We ran r²SCAN ΔSCF on r²SCAN+rVV10 geometries on a P atom (bonded to 3 Ru of the surface) of reacted PCl3 (split into P (on Ru) and 3 × Cl (on Ru)) on bare Ru(0001) slab (coverage 0.99 per nm²) (remark: not checked against measurements; other products may be lower) and found that its ΔBE(P 2p3/2) vs. P bonded to 3 Cl in gas-phase PCl₃, after adding the work function Φ of the adsorbate-free surface is -6.64 eV, its initial-state P 2p3/2 binding energy shift (vs. P bound to 3 Cl in gaseous PCl₃, work function of the adsorbate-free surface added) is -2.75 eV and its final-state (FS) term of the P 2p3/2 CLS (ref. P bound to 3 Cl in PCl₃ gas, adsorbate-free surface WF added) is -3.89 eV.